r2SCAN-D4//ωB97X-D3(BJ) run on gas-phase dissociative electron attachment e⁻ + BCl(NMe3) → B(NMe3) + Cl⁻ (remark: not checked against measurements) finished: 0 K thermochemical limit for the reaction = 1.20 eV
r2SCAN run on Ru interstitial in amorphous SiBCN with an H content of 8%, defect charge +1, EF at mid-gap, mean over cells (lowest-energy site in each) (remark: not checked against measurements; the glass is a bond-switching model; the guest binds to a flaw of the glass in some cells; charge or spin leaves the guest in some cells; the glass settled further in some cells) finished: E_sol vs. bulk Ru = 1.47 eV, solution energy with a gas-phase Ru atom as reference = -4.80 eV